{"formula": "SnO (tin monoxide)", "sg": "Fm-3m, #225", "xc": "DFT-LDA", "remark": "doubtful: it includes the strain energy of another functional's geometry", "relative energy per atom vs. the Cmce (form 1) polymorph [meV atom⁻¹]": 325.9}